First-principles data

formula  symmetry  system  theory  remark  result
beta-Si3N4  P63/m  interstitial H next to interstitial O, charge +1  r2SCAN  such values missed their lab check  N 1s initial-state CLS (binding-energy scale, perfect-crystal reference) of one atom at a distance of 1.7 Å from the defect centre 4.05 eV; N 1s initial-state CLS (binding-energy scale, perfect-crystal reference) of one atom at a distance of 2.3 Å from the defect centre 0.90 eV; N 1s initial-state CLS (binding-energy scale, perfect-crystal reference) of one atom at a distance of 2.6 Å from the defect centre 0.50 eV; N 1s initial-state CLS (binding-energy scale, perfect-crystal reference) of one atom at a distance of 2.7 Å from the defect centre 0.52 eV; N 1s initial-state CLS (binding-energy scale, perfect-crystal reference) of one atom at a distance of 2.8 Å from the defect centre 0.57 eV; N 1s initial-state CLS (binding-energy scale, perfect-crystal reference) of one atom at a distance of 2.9 Å from the defect centre 0.36 eV
gaseous Mo(O2CH)2  -  name: bis(formato)molybdenum  PBE0-D3(BJ)//ωB97X-D3(BJ)  not checked against measurements  vertical ionization potential 8.61 eV; adiabatic ionization energy 7.92 eV; VEA 0.28 eV
diamond (carbon)  -  substitutional tin atom, N_defect = 1E+20 cm-3, zero defect charge  PBEsol (partly with r2SCAN force constants) + T-matrix and Boltzmann transport  the same calculation in r2SCAN missed its lab check; from a small supercell, whose images affect the defect strongly  mode-averaged phonon scattering rate at 4 THz due solely to defect-induced mass disorder 6.7 ns⁻¹; mode-averaged phonon scattering rate at 6 THz due solely to defect-induced mass disorder 130 ns⁻¹; mode-averaged phonon scattering rate at 8 THz due solely to defect-induced mass disorder 820 ns⁻¹; mode-averaged phonon scattering rate at 12 THz due solely to defect-induced mass disorder 98 ns⁻¹; mode-averaged phonon scattering rate at 16 THz due solely to defect-induced mass disorder 59 ns⁻¹; mode-averaged phonon scattering rate at 24 THz due solely to defect-induced mass disorder 80 ns⁻¹
individual Cu ad-atom on Cu(111) whose topmost layer has one in four atoms replaced by Zr  -  -  transition-state theory on r2SCAN+rVV10  not checked against measurements; the added element's arrangement is assumed  adatom hop rate per path along the easy diffusion direction at 25 °C 2.7 s⁻¹; adatom hop rate per path along the easy diffusion direction at 100 °C 800 s⁻¹; adatom hop rate per path along the easy diffusion direction at 250 °C 530000 s⁻¹; adatom hop rate per path along the easy diffusion direction at 400 °C 1.9e+07 s⁻¹
polar orthorhombic (Pca21) ZrO2  -  (111)-oriented film, ε = 0% (biaxial), monodomain, x1 along the long cell axis, x3 along P referenced to fluorite  r2SCAN+rVV10  not checked against measurements  piezoelectric coefficient e33 -1.67 C m⁻²; piezoelectric coefficient e31 -1.67 C m⁻²; piezoelectric coefficient e32 -1.91 C m⁻²; piezoelectric coefficient e15 -0.26 C m⁻²; piezoelectric coefficient e24 0.73 C m⁻²
non-crystalline In-Ga oxide of metal composition In:Ga = 1:1  -  O atom (bonded to 1 In and 2 Ga at 1.82 to 2.10 Å), quenched sample no. 4, free of defects  r2SCAN with semicore states  such values missed their lab check; a learned potential made the glass  electric quadrupole coupling constant C_Q of the O-17 nucleus 5.72 MHz
4H-silicon carbide  -  platinum on the silicon site, at the h site of Si, total magnetic moment 1 μ_B for q = +1 and 2 μ_B for q = 0  r2SCAN  the spin is unsure; such barriers missed their lab check, and real ones can be far lower  Marcus barrier height for electron trapping at the defect with charge +1 2.09 eV; hole capture barrier from Marcus theory (initial charge state 0) 0.34 eV
clean Ru(0001) surface  -  reaction TiCl4 → TiCl3* + Cl* at a full inhibitor layer of (dimethylamino)trimethylsilane (bound by SiMe3(NMe2) → SiC5H14N* + ½ H2; 1.9 per nm²), less one molecule per cell,, 1.57 nm² surface unit cell  optB88-vdW//r2SCAN+rVV10  not checked against measurements; an unconfirmed saddle  apparent barrier (transition state vs. separated reactants) -2.72 eV; activation energy E_a referenced to the adsorbed state 0.43 eV; transition-state destabilization by the inhibitor (positive if raised), inhibited minus uninhibited surface at their respective best sites -0.05 eV
amorphous Al2O3 with 7.2 OH per nm²  -  reaction C3H7Cl2Si* + H* → C3H8 + Cl2Si* at a full inhibitor layer of trichloro(propyl)silane (bound by Si(nPr)Cl3 + H* → SiC3H7Cl2* + HCl; 2.7 per nm²), 1.11 nm² cell  HSE06-D3(BJ)//r2SCAN+rVV10  r2SCAN+rVV10 missed its lab check on layers' densities and losses; one patch of a glass that a learned potential made; the slab has a lower form  heat of reaction at the DFT energy level (ΔE), to adsorbed products 2.43 eV; overall reaction energy to the desorbed, non-interacting products 2.49 eV; desorption energy E_des of the gas-phase product 0.06 eV
gas-phase reaction ZrCl4 + CH3OH → Zr(CH3O)Cl3 + HCl  -  -  transition-state theory with Eckart tunneling on CCSD(T)//ωB97X-D3(BJ)  the same calculation in ωB97M-V missed its lab check on rates; its basis overbinds saddles with such heavy atoms, so the barrier is probably too low  log10(k_∞/cm³ molecule⁻¹ s⁻¹) at 100 °C -13.9; log10(k_∞/cm³ molecule⁻¹ s⁻¹) at 200 °C -13.9; log10(k_∞/cm³ molecule⁻¹ s⁻¹) at 300 °C -13.8; log10(k_∞/cm³ molecule⁻¹ s⁻¹) at 400 °C -13.7
TiO2 with an amorphous structure  -  reaction Ti-O + H2O → Ti-OH + H-O of one molecule with one Ti-O bond, scission of a representative 2.02 Å bond, with 6 O around the attacked titanium and 3 Ti around the leaving oxygen, whose other bonds lie 101° and 138° from it  transition-state theory on r2SCAN+rVV10  not checked against measurements; a learned potential made the glass; other bonds change too; the search is unsure in glasses with a metal; rough, as the saddle's unstable mode wasn't resolved; the attacked bond doesn't fully break; a higher saddle may lie on the way; no tunnelling or back reaction  log10 per-bond rate (s⁻¹, equilibrated with 1 bar of gas, 400 °C) -6.6; log10 per-bond rate (s⁻¹, equilibrated with 1 bar of gas, 900 °C) -1.9
gaseous tetrakis(tert-butoxo)tin (Sn(OtBu)4)  -  O atom (bonded to C and Sn; one of 4 alike), in the isolated-molecule limit  r2SCAN+rVV10  -  interatomic distance between bonded O and C atoms 1.44 Å; interatomic distance between bonded O and Sn atoms 1.96 Å
reaction Si3H8* → SiH3SiH2* + SiH3* on Si-terminated tetragonal MoSi2(112) precovered with 12.1 O per nm²  -  1.24 nm² surface supercell  r2SCAN+rVV10//rev-vdW-DF2  the same calculation in rev-vdW-DF2 missed its lab check on clean surfaces' barriers; the layer has a lower arrangement that the search missed; the surface itself rearranges; may include a further rebuilding of the surface; a lower path, on which other bonds change too, may exist; only an estimate, as no saddle converged  E_TS relative to the gas-phase reactant 0.58 eV
gas-phase dissociation SnHEt3 → SnEt3 + H  -  -  ωB97M-V//ωB97X-D3(BJ)  not checked against measurements  energy required to break the bond at T = 0 K 3.21 eV
densified SiO2 glass  -  one He atom, static geometry at the minimum-energy site of one simulation cell, centre 3.01 Å from the closest atom of the guest-free glass, closest contact He···O = 3.01 Å  r2SCAN+rVV10  the glass is a bond-switching model  helium partial charge from Bader analysis -0.01 e; max. atomic displ. (host atoms) 0.01 Å; glass deformation energy E_def 0.00 eV
baddeleyite-type hafnia  -  osmium on the hafnium site, total magnetic moment 1 μB for q = -1 and 0 μB for q = -2  DD-r2SCAN + one-dimensional multiphonon theory with HSE06 coupling  such values missed their lab check badly, and real capture can be far faster  electron trapping cross-section at 300 K, direct multiphonon mechanism, trap charge -1 before capture 1.8e-17 cm²
the Σ19 (331)[1-10] symmetric tilt grain boundary in fcc Al  -  -  RPBE  the same calculation in r2SCAN missed its lab check  E_GB 0.470 J m-2
a-SiO2 on a-InGaZnO4 (model 2)  -  O vacancy with added 2 F (charge 0; 2.0 Å into the amorphous InGaZnO4 from the interface; nearest its centre are F at 1.0 Å, F at 1.6 Å and In at 1.9 Å) in a stack  PBEsol on HSE06 geometries  atoms' shifts narrowly missed their lab check; one small model of the interface  initial-state contribution to the defect-induced O 1s binding-energy shift of an atom 3.4 Å from the defect's center -0.02 eV; initial-state contribution to the defect-induced O 1s binding-energy shift of an atom 3.6 Å from the defect's center -0.10 eV; initial-state contribution to the defect-induced O 1s binding-energy shift of an atom 3.7 Å from the defect's center 0.07 eV; initial-state contribution to the defect-induced In 3d binding-energy shift of an atom 3.7 Å from the defect's center 0.06 eV; initial-state contribution to the defect-induced O 1s binding-energy shift of an atom 4.0 Å from the defect's center -0.37 eV; initial-state contribution to the defect-induced O 1s binding-energy shift of an atom 4.4 Å from the defect's center 0.00 eV
K adatom on free-standing 1H-MoS2 monolayer with a θ = 21.8° 5-7 tilt GB featuring Mo-Mo bonds  -  -  RPBE on r2SCAN+rVV10 geometries  the same calculation in r2SCAN+rVV10 missed its lab check  adsorption energy at the most stable site, relative to the isolated atom (positive = bound) 2.60 eV; transition-state energy for penetration relative to the free atom 5.57 eV; energy of the lowest-energy site referenced to the adatom on the pristine sheet -1.38 eV; transition-state energy of through-layer migration, adatom on the pristine layer as reference 6.79 eV
splitting of surface-bound SiH3OC(CH3)(CHC(CH3)(O)) into acac* and SiH3* on the Co/Si-terminated (110) facet of CoSi2  -  acac: acetylacetonate  optB88-vdW//rev-vdW-DF2  the same calculation in rev-vdW-DF2 missed its lab check; a lower, chelated state may have been missed; it probably has a faster way to split  E_TS − E_IS, with the adsorbed reactant as initial state 0.97 eV
rearrangement of adsorbed Ta(CH3O)2(NH3) to adsorbed Ta(CH3OH)(CH3O)(NH2) on the N-terminated (10-11) surface of ε-TaN  -  -  optB88-vdW//rev-vdW-DF2  this method puts whole depositions too far uphill  ΔE of reaction with adsorbates at infinite separation 0.45 eV
amorphous In-Ga-Zn oxide (In:Ga:Zn = 1:3:6)  -  O atom (bonded to 1 In and 3 Zn; 3.54 Å from the defect) at an O vacancy (charge +2; the missing O was bonded to 1 Ga and 3 Zn; nearest metals Zn at 2.1 Å, Ga at 2.3 Å, Zn at 2.5 Å, Zn at 2.6 Å and Zn at 3.1 Å)  r2SCAN  such values missed their lab check; a learned potential made the glass; includes a lasting rearrangement of the glass; the sign means little, as η is near 1  electric quadrupole coupling constant C_Q of the O-17 nucleus -3.00 MHz; quadrupolar asymmetry parameter η_Q 1
clean W(110) surface  -  tetraisopropoxohafnium adsorbed on a full inhibitor layer of acetic acid (bound by AcOH → C2H3O2* + ½ H2; 7.4 per nm²), less one molecule per cell,, 1.48 nm² surface unit cell  transition-state theory on r2SCAN+rVV10  not checked against measurements; with estimated vibrations  lg(k_des/s⁻¹), molecular desorption, T = 150 °C 12.1
a-InGaZnO (In:Ga:Zn = 2:1:2)  -  Zn atom (bonded to 4 O; to 5 O without the defect; 3.00 Å from the defect) at an O vacancy holding one H (charge -1; as H on metal; the missing O was bonded to 1 In, 1 Ga and 1 Zn; nearest metals Ga at 1.8 Å, Zn at 2.0 Å, In at 2.5 Å, Zn at 3.0 Å and Zn at 3.3 Å)  r2SCAN  such values missed their lab check; a learned potential made the glass; it may ionize in a larger cell; metals trap two of the electrons, and in HSE06 such forms are almost never as stable as charge +1; includes a lasting rearrangement of the glass; the sign means little, as η is near 1  ⁶⁷Zn quadrupole coupling constant (C_Q) -29.5 MHz; quadrupolar asymmetry parameter η_Q 0.97
non-crystalline In-Zn oxide of metal composition In:Zn = 1:5  -  O atom (neighbours In at 2.12 Å (which has 4 O), In at 2.13 Å (6 O), In at 2.15 Å (5 O); 2.91 Å from the defect) at an O vacancy (charge +1; the missing O was bonded to 1 In and 3 Zn; nearest metals Zn at 2.0 Å, In at 2.0 Å, Zn at 2.3 Å, Zn at 2.4 Å and Zn at 3.6 Å)  LAK on r2SCAN geometries  not checked against measurements; a learned potential made the glass; this form is never the stable one in HSE06  ¹⁷O isotropic hfcc -42.4 MHz; ¹⁷O hyperfine coupling A_xx (smallest-magnitude principal value) -29.8 MHz; ¹⁷O hyperfine principal value (intermediate in magnitude) -30.2 MHz; largest-magnitude principal component of the oxygen-17 hyperfine interaction -67.1 MHz
glassy InGaZnO4  -  O atom (bonded to 1 In, 1 Ga and 2 Zn; to 2 In and 2 Zn without the defect; 3.63 Å from the defect) at an O vacancy (charge 0; the missing O was bonded to 2 In, 1 Ga and 1 Zn; nearest metals In at 2.1 Å, Zn at 2.2 Å, In at 2.3 Å, Ga at 2.4 Å and Zn at 3.3 Å)  r2SCAN  not checked against measurements; a learned potential made the glass; with the core hole its sign may differ  initial-state O 1s core-level binding energy shift relative to the O average in the defect-free film 0.07 eV; initial-state O 1s core-level shift (CLS) from the same atom's binding energy in the pristine structure -0.14 eV
clean AlAs(110)  -  band of the antisymmetric C-H stretch of CH3 bonded to C (6 modes per cell) at the reacting site after the step AsH2C(CH3)3(g) → AsHC(CH3)3* + H* (at two bonded surface atoms (bare Al and bare As)), 1.4 nm² cell  rev-vdW-DF2  the product may have lower forms  average bond length for the stretching mode 1.104 Å
the gas-phase reaction Ni(dmap)2 → Ni(dmap) + dmap  -  dmap: 1-dimethylamino-2-propoxo  r2SCAN-D4//PBE0-D3(BJ)  not checked against measurements; a ground state's spin is unsure  reaction enthalpy for bond cleavage at 298 K 432.1 kJ mol⁻¹
gas-phase reaction InH2(nPr) → InH2 + nPr  -  -  a collision-limit estimate on r2SCAN-D4//PBE0-D3(BJ)  not checked against measurements  log10 of the upper-bound first-order rate constant (s⁻¹) in the high-pressure limit at 200 °C -6.2; log10 of the upper-bound first-order rate constant (s⁻¹) in the high-pressure limit at 300 °C -1.9; log10 of the upper-bound first-order rate constant (s⁻¹) in the high-pressure limit at 400 °C 1.1
fluorite calcium fluoride  -  titanium on the calcium site, growth conditions chosen to minimise the dopant's formation energy, chemical potentials of -0.19 eV (Ti) and -3.08 eV (Ca) referenced to the elements  r2SCAN with HSE06 band edges  the defect may not keep this charge in a larger cell; an unsure finite-size correction; not checked against measurements  defect formation energy of the -3 charge state for E_F at the valence band edge 28.30 eV
zinc(II) oxide  -  nitrogen–vacancy complex (N_O–Vac_Zn), ground-state configuration in each charge state  r2SCAN  not checked against measurements  trace of the relaxation volume tensor for q = +1, E_F at the VBM 12.6 Å3; relaxation volume in charge state +1 with the Fermi level at the conduction band minimum 14.2 Å3; dΔE_f/dε for (001) in-plane biaxial strain (positive in tension), q = +1, ε_F = 0 at the VBM -130 meV/%; lowest slope of formation energy vs. tensile strain among defect orientations, uniaxial stress along [100], charge +1, Fermi level at the valence band maximum -51 meV/%; maximum strain derivative of the defect formation energy over orientations, uniaxial tension along [100], charge state +1, Fermi level at the VBM -22 meV/%
CH3CH(CH3)OH(ads) on Al3Ti(110) with Al termination  -  -  optB88-vdW//rev-vdW-DF2  the same calculation in rev-vdW-DF2 missed its lab check on binding energies  harmonic free energy of adsorption at 10 Pa and 200 °C 0.35 eV; harmonic free energy of adsorption at 10 Pa and 300 °C 0.59 eV; harmonic free energy of adsorption at 10 Pa and 400 °C 0.83 eV